Computed values

Within r2SCAN, ScZr3N in P21/c is found to have a N(EF) of 0.88 per eV per atom.
Within r2SCAN, tetragonal Y₂NbNi₉ in P4/mmm is found to have a N(EF) of 0.23 per eV per atom.
monoclinic Fe₃CoNi₆ in P2₁/m was studied in r2SCAN, where its N(EF) equals 0.62 per eV per atom.
Within r2SCAN, orthorhombic HfTiSb in Pnma is found to have a N(EF) of 0.55 per eV per atom.
Within r2SCAN, Fe2Pd3Pt in Cmmm is found to have a N(EF) of 0.63 per eV per atom.
Within r2SCAN, orthorhombic Li₂Ca₃N₆ in Pmma is found to have a N(EF) of 0.26 per eV per atom.
Within r2SCAN, orthorhombic Sr₂Ca₃Mg₃ in Immm is found to have a N(EF) of 0.73 per eV per atom.
rhombohedral Y₃ZrCo₈ in R3m was studied in r2SCAN, where its N(EF) equals 0.95 per eV per atom.
Within r2SCAN, Y4Ni3Ga16 in P4/mmm is found to have a N(EF) of 0.30 per eV per atom.
monoclinic TiV₅C₃ in C2/m was studied in r2SCAN, where its N(EF) equals 0.56 per eV per atom.
Within r2SCAN, Zr4FeNiAs2 in Pm is found to have a N(EF) of 0.56 per eV per atom.
Within r2SCAN, monoclinic MnNiP₆ in C2/m is found to have a N(EF) of 0.19 per eV per atom.
Within r2SCAN+rVV10, Ba5GeBr5 in C2/m is found to have a N(EF) of 0.31 per eV per atom.
Within r2SCAN, CaAg2 in Fd-3m is found to have a N(EF) of 0.53 per eV per atom.
Within r2SCAN, hexagonal UCo₆Ge₆ in P6/mmm is found to have a N(EF) of 0.42 per eV per atom.
Within r2SCAN, orthorhombic SrIr₂In₅ in Immm is found to have a N(EF) of 0.46 per eV per atom.